Simulation summary

| Crystal | Space group | System | Theory | Remark | Result |
|---|---|---|---|---|---|
| CaSi2 | No. 166 | chlorine interstitial defect | RPBE | not checked against measurements; a host atom left its site as it relaxed | relative formation energy of Cl (most stable site = 0) under extreme Ca-rich conditions, at which a native defect forms at no energy cost 0.88 eV; relative formation energy of Cl (most stable site = 0) under extreme Si-rich conditions, at which a native defect forms at no energy cost 0.91 eV; ΔE_f relative to the most stable Cl site (midpoint chemical potentials) 0.32 eV |
| bare, unpassivated (001) surface of the C54 polymorph of TiSi2 | - | C atom (bonded to 3 F and C; C-F 1.32 to 1.41 Å, C-C 1.52 Å) of intact adsorbed hexafluoroacetylacetone (enol), coverage 0.64 per nm² | r2SCAN ΔSCF on r2SCAN+rVV10 geometries | its lab check passed, but had no case like this; the thin slab distorts; the surface is metastable, as it has a lower form | binding energy of the C 1s photoemission line (zero at the Fermi level, calibrated using one measured line) 292.31 eV |
| MeCHO adsorbed on hydroxylated α-Al2O3(0001), with 15.3 bridging OH per nm² | - | coverage 0.73 per nm², intact | ωB97M-V//r2SCAN+rVV10 | not checked against measurements | adsorption energy (negative if bound) -0.54 eV |
| clean In2O3(111) slab with the bixbyite structure | - | ligand transfer O* + BF3 → O-BF2* + F*, which hands F to a top In atom (originally bonded to 5 O), 1.78 nm² cell | r2SCAN+rVV10 | not checked against measurements | ΔE_ads before reaction (negative if bound) -1.99 eV |
| BaTiO3 | No. 99 | brittle cleavage parallel to the (100) crystallographic plane, tetragonal perovskite structure, cut between atomic planes 1.99 Å apart, with Ti and O outermost on one side and Ba and O on the other | r2SCAN meta-GGA | not checked against measurements; in r2SCAN the structure is unstable, or nearly so, even before it's strained; may depend on the slab's thickness | relaxed cleavage energy (sum over both faces, 1×1 cell) 2.24 J m-2; unrelaxed work of separation (both surfaces combined) 2.55 J m-2; rigid W_sep per broken bond 0.65 eV |
| wurtzite AlN | P63mc | Tc on Al's site, charge 0, atom: Al with 4 N at 1.89 to 1.95 Å, 4.6 Å from the defect | r2SCAN ΔSCF | such values missed their lab check, which had only other elements | binding-energy shift of the Al 2p photoemission peak from its position in the defect-free material 0.27 eV; initial-state Al 2p binding-energy shift with respect to the pristine crystal 0.32 eV; core-hole screening component of the aluminum 2p XPS chemical shift vs. the defect-free crystal -0.05 eV |
| surface reaction AlFI2_ads → AlFI_ads + I_ads on RhAl(110), Al/Rh termination | - | - | RPBE//rev-vdW-DF2 | - | transition-state energy relative to the gas-phase reactant -1.72 eV |
| H2O on NH-terminated TiN(111), with 1 ML NH in the next-layer N sites | - | coverage 1.08 per nm², intact | RPA@PBEsol//r2SCAN+rVV10 | not checked against measurements; an idealized termination | adsorption energy (negative if bound) -0.22 eV |
| wurtzite-phase Al0.67Sc0.33N (0001) layer between two grounded N-terminated WN (0001) contacts | - | 8 cation planes thick, ordered alloy with zigzag chains of the rarer cation, NiAs-type WN strained to fit the film, abrupt single-domain model, planes counted from the interface that the polarization points away from | r2SCAN+rVV10 | not checked against measurements; an electrode reconstructed | average cation Bader charge in cation layer 7 2.23 e; average cation Bader charge in cation layer 8 2.25 e |
| gas-phase dissociative ionization e⁻ + tBuNHNH2 → (CH3)3CNNH2 + H⁺ + 2 e⁻ | - | parent molecule: tert-butylhydrazine | B2GP-PLYP-D3(BJ)//ωB97X-D3(BJ) | this method's mean absolute error is over its lab check's limit | thermodynamic threshold (T = 0 K) 16.87 eV |
| complexation equilibrium [Pb(H2O)6]²⁺ + C2O4²⁻ ⇌ [Pb(C2O4)(H2O)2] + 4 H2O in water | - | ligand, in any protonation state: oxalate | DLPNO-CCSD(T)/CBS//B3LYP-D4 plus ωB97M-V/SMD solvation with no outer waters | the same calculation in ωB97M-V/SMD missed its lab check; the method's mean absolute error on like measurements is 9.5 log units | log10 K_assoc at T = 25 °C 19.2 |
| AbA/CaC/AcA-stacked 3-layer MoSe2 | - | sites lettered from the bottom, anions in capitals | DFT-LDA | not checked against measurements | vertical distance between the adjacent surface atomic planes of layers 1 and 2, counted from the bottom 3.046 Å; vertical distance between the adjacent surface atomic planes of layers 2 and 3, counted from the bottom 3.049 Å |
| gaseous GaCl2(Me-amd) | - | name: dichloro(N,N'-dimethylacetamidinato)gallium | ωB97M-V//ωB97X-D3(BJ) | - | energy change of the cation on relaxation from the neutral geometry -0.30 eV |
| a-SiO2 slab with 4.1 surface OH per nm² | - | reaction [C2H3O2]* + CoCp2 → C5H5* + [C2H3O2]Co(C5H5) (CoCp2 = bis(cyclopentadienyl)cobalt) at a full inhibitor layer of acetic acid (bound by AcOH + OH* → C2H3O2* + H2O; 3.4 per nm²), 1.45 nm² cell, gas at 10 Pa | transition-state theory on rev-vdW-DF2//r2SCAN+rVV10 | not checked against measurements; a higher saddle may lie on the way; from a constrained structure, not a true saddle; one patch of a glass that a learned potential made; the slab has a lower form; with estimated vibrations | log k (base 10, k in s⁻¹) for the surface reaction from the adsorbed state at 250 °C -3.9 |
| W | Im-3m | off-center B on W's site | PBEsol + defect scattering theory | spin-orbit coupling would change it | residual resistivity per atomic percent in the dilute limit 8.74 μΩ cm per at.% |
| thermal ALD of NiSi on Ni/Si-terminated NiSi(111) from Ni(iPr-amd)2, then SiH4, then H2 | - | doses: 10 Pa for 2 s then 100 Pa for 10 s then 100 Pa for 10 s, with 5 s purges, iPr-amd: N,N'-diisopropylacetamidinate | a mean-field microkinetic model on RPBE//rev-vdW-DF2 (worse than guessing on published processes) | this model missed its lab check; growth from the precursor alone may be false; the precursor already loosens a ligand as it lands; the model has no sink for the precursor's carbon, so any that stays limits growth; no growth of NiSi; that may be false, as this functional puts deposition too far uphill | net growth per cycle (GPC) of Ni at 100 °C 0.00 atoms/nm²; net growth per cycle (GPC) of Si at 100 °C 0.00 atoms/nm²; net growth per cycle (GPC) of Ni at 400 °C 0.00 atoms/nm²; net growth per cycle (GPC) of Si at 400 °C 0.00 atoms/nm² |